formula; system; theory; remark; peak restoring force on the HfCl4 group [eV/Å]; Δz of HfCl4 at F_max [angstrom]; HfCl4 exit angle relative to the normal as it clears the surface [°]; lateral kinetic energy of HfCl4 as it clears the surface [eV]; rotational and vibrational kinetic energy of HfCl4 on leaving the surface [eV]; kinetic energy of the substrate when the HfCl4 group clears the surface [eV]
reconstructed bare monoclinic HfO2(001) with 5.7 nm⁻² of O sites then each taken by 2 Cl; recoil ejection of HfCl4 from the surface, one trajectory at a recoil energy of 6.713 eV, collective outward-normal kick to HfCl4 including bridging ligands, 2 Hf-O and 3 Cl-Hf surface bonds, Hf 2.26 Å below the highest atom, 1.06 nm² cell, 0 K; r2SCAN molecular dynamics; may be off, as the trajectory didn't conserve energy well; 4.98; 0.55; 13; 0.03; 0.33; 1.69